When Al_Hf–Al_Hf in monoclinic HfO2 (spin magnetic moments of 1 and 0 μB in charge states -1 and -2, respectively, metastable in charge state -2) is calculated with DD-r²SCAN (remark: one charge is never the lowest (negative U); one vibration describes it poorly; the carrier changes its orbital on the way; the host also self-traps holes; such barriers missed their lab check, and real ones can be far lower), the Marcus capture barrier (hole capture at charge -2) is 0.00 eV. We ran r²SCAN ΔSCF on r²SCAN+rVV10 geometries on a Cl atom (bonded to Sn; Cl-Sn 2.34 Å) of intact adsorbed SnCl4 on SiO2(101) (α-cristobalite, OSiMe3: 2.4 nm⁻², OH: 2.4 nm⁻²) (adsorption density 0.61 nm⁻²) (remark: not checked against measurements; one of several forms of this termination) and found that its core-level Cl 2p3/2 binding-energy shift (relative to Cl bonded to Sn in gaseous SnCl4) is -2.22 eV, its initial-state part of the Cl 2p3/2 shift (relative to Cl bonded to Sn in gaseous SnCl4) is -1.39 eV and its final-state (screening) part of the Cl 2p3/2 shift (relative to Cl bonded to Sn in gaseous SnCl4) is -0.83 eV. We ran PBEsol on HSE06 geometries on Ag on Zn's site next to Sn on Zn's site in wurtzite ZnO (P63mc) (charge +2, spin 1/2, about C1 symmetry, nucleus: Zn with 4 O at 1.96 to 1.98 Å, 3.44 Å from the atom with the most spin) (remark: the isotropic part lacks core polarization) and found that its isotropic ⁶⁷Zn hyperfine coupling a is -4.99 MHz and its axial ⁶⁷Zn hyperfine coupling b (A∥ = a + 2b) is -1.27 MHz. When a Zn atom (bonded to 4 O; 3.54 Å from the defect) at interstitial H (charge -1; as a hydroxyl; nearest metals Zn at 2.4 Å, Zn at 2.5 Å, In at 2.7 Å, In at 2.9 Å and In at 3.0 Å) in amorphous oxide with a metal composition of In:Ga:Zn = 2:1:2 is calculated with HSE06 on r²SCAN geometries (remark: such values missed their lab check; a learned potential made the glass; it may ionize in a larger cell; metals trap two of the electrons, and in HSE06 such forms are almost never as stable as charge +1; includes a lasting rearrangement of the glass), the quadrupole coupling C_Q of ⁶⁷Zn is 21.9 MHz.